Calculated properties

SiO₂ on (001) silicon, O atom (bonded to 1 Si at 1.62 Å and 1 Sb at 1.98 Å with an angle of 135°; bonded to the added Sb; 1.7 Å into the amorphous SiO2 from the interface) at a Si dangling bond (backed by three O) with Sb in place of the Si (charge 0; 3.0 Å into the amorphous SiO2 from the interface) in a stack by r²SCAN ΔSCF on HSE06 geometries (remark: atoms' shifts narrowly missed their lab check; one small model of the interface) => O 1s chemical shift relative to the same atom in the absence of the defect -0.87 eV